First-principles data

At the PBE level, Al4Bi2O9 in Pbam ((001) biaxial strain, ε = +1%) shows a strain energy per atom of 1.683 meV/atom and an average in-plane normal stress (+ tensile, − compressive) of 2.178 GPa.

According to WC, alpha-quartz germanium dioxide in P3221 (uniaxial strain ∥ [1-100]: +0.75%) has a strain energy per atom of 0.093 meV/atom and a uniaxial stress (tension positive) of 0.315 GPa.

At the MACE-MPA-0 (machine-learned potential) level, TiSiN2O in Cc ((010) biaxial strain, ε = +2.4%) shows a strain energy per atom of -5.093 meV/atom and an average in-plane normal stress (+ tensile, − compressive) of 3.938 GPa.

At the PET-OMat-S (machine-learned potential) level, ZrTa2N3 in C2/m (+1.5% uniaxial strain along [001], other dimensions held) shows a strain energy per atom of 3.161 meV/atom and a uniaxial stress (tension positive) of 5.877 GPa.

According to PET-MAD-S 1.6 (machine-learned potential), ScNaSe2O6 in Pnma (shear strain of +2.25% between the [010] and [100] directions) has a strain energy per atom of -1.908 meV/atom and a shear stress component of 0.110 GPa.

According to rigid-ion Morse (force field), GeSiO4 in Cmmm ((001) biaxial strain, ε = +3%) has a strain energy per atom of 20.48 meV/atom and an average in-plane normal stress (+ tensile, − compressive) of 11.34 GPa.

According to PET-OMAD-S+D3(BJ) (machine-learned potential), SnZrHfS6 in P3m1 ((0001) biaxial strain, ε = +2%) has a strain energy per atom of 7.970 meV/atom and an average in-plane normal stress (+ tensile, − compressive) of 3.026 GPa.

At the SevenNet-0 (machine-learned potential) level, Pb2HfNbO6 in P4/mmm (-1% uniaxial strain along [100]) shows a strain energy per atom of 1.128 meV/atom and a uniaxial stress (tension positive) of -2.579 GPa.